DFT results

At the LDA level, ScMoO4F (C2/m) shows a calculated largest energy gap near the Fermi level of 3.644 eV and a calculated energy separation between the highest filled and lowest empty states of 3.644 eV.

According to DD-RSH-CAM, a neutral C-on-Au antisite in KAuC2 (P4/mmm) (calculated in a cell of 32 atoms) (remark: doubtful: the run may have ended in a false, metastable or unconverged electronic or spin state) has a calculated largest energy gap near the Fermi level of 1.238 eV and a calculated energy separation between the highest filled and lowest empty states of 0.000 eV.

According to r2SCAN, a neutral Zn-on-Br antisite in a sheet of ZnBr2 (calculated in a cell of 36 atoms) has a calculated largest energy gap near the Fermi level of 1.713 eV and a calculated energy separation between the highest filled and lowest empty states of 0.915 eV.

According to HSE06, Fr4ClBr3 (Pm-3m) has a calculated largest energy gap near the Fermi level of 5.009 eV and a calculated energy separation between the highest filled and lowest empty states of 5.009 eV.

At the r2SCAN level, a Bi substitutional on Zn (site 1 of 3) in CdHg2Zn3S6 (P3m1) (site fraction 1/12) shows a calculated largest energy gap near the Fermi level of 0.747 eV and a calculated energy separation between the highest filled and lowest empty states of 0.000 eV.

According to HSE06, a H substitutional on O (site 1 of 3) in Bi2SO6 (C2/c) (doped with 4.17% hydrogen) has a calculated largest energy gap near the Fermi level of 2.317 eV, a calculated energy separation between the highest filled and lowest empty states of 1.569 eV, a net spin magnetisation per cell of 1 μB and a largest atomic spin magnetic moment of 0.436 μB.

At the HSE12 level, a two-dimensional crystal of CuB2C8N8 shows a calculated largest energy gap near the Fermi level of 5.655 eV, a calculated energy separation between the highest filled and lowest empty states of 5.655 eV and a largest atomic spin magnetic moment of 0.835 μB.

According to HSE06, a Zr substitutional on Sc (site 2 of 3) in Y2Sc3AlN6 (C2) (site fraction 1/12) has a calculated largest energy gap near the Fermi level of 1.264 eV and a calculated energy separation between the highest filled and lowest empty states of 0.000 eV.

At the HSE06 level, a Se substitutional on Sb in K2AgSb (Cmcm) (doped with 25% selenium) shows a calculated largest energy gap near the Fermi level of 1.372 eV and a calculated energy separation between the highest filled and lowest empty states of 0.000 eV.

At the r2SCAN+rVV10 level, ordered In0.875Al0.125P (Fmm2) shows a calculated largest energy gap near the Fermi level of 1.357 eV and a calculated energy separation between the highest filled and lowest empty states of 1.357 eV.

At the PBEsol level, La substituting for Sr (6-fold site) in Sr3Ga2As4 (C2/c) (1 in 12) shows a calculated largest energy gap near the Fermi level of 0.579 eV and a calculated energy separation between the highest filled and lowest empty states of 0.000 eV.

At the AM05 level, RbLaMo2O8 (P4/nnc) shows a calculated largest energy gap near the Fermi level of 4.064 eV and a calculated energy separation between the highest filled and lowest empty states of 4.064 eV.